Simulation summary

[r2SCAN molecular dynamics] bare Co(0001), recoil ejection of Co from the surface, kick 50° from the outward normal at a random open azimuth to the Co atom, which has 9 Co-Co bonds to the surface and is outermost, 0.63 nm² cell at 0 K, one trajectory after a recoil of 8.514 eV: atomic-sphere-projected spin magnetic moment of the cobalt at 15.34 fs into the trajectory = 2.01 Bohr magnetons, atomic-sphere-projected spin magnetic moment of the cobalt at 31.28 fs into the trajectory = 2.13 Bohr magnetons, atomic-sphere-projected spin magnetic moment of the cobalt at 43.98 fs into the trajectory = 2.22 Bohr magnetons, atomic-sphere-projected spin magnetic moment of the cobalt at 57.28 fs into the trajectory = 2.25 Bohr magnetons, atomic-sphere-projected spin magnetic moment of the cobalt at 74.25 fs into the trajectory = 2.31 Bohr magnetons, atomic-sphere-projected spin magnetic moment of the cobalt at 93.28 fs into the trajectory = 2.40 Bohr magnetons